Computed values

With DFT (LDA), we obtain for BaTiO₃ in the perovskite structure with 4 Ca and 4 Hf substituting for Ba and Ti, respectively, per 8 f.u. (one quasirandom arrangement, vanishing stress tensor, sp. gr. P1, pseudocubic directions labeled so that a ≤ b ≤ c) (remark: not checked against measurements; the perovskite cell's tilts and polarity may come from its cation order) a largest deviation of a cell angle from 90° of 0.1 degrees.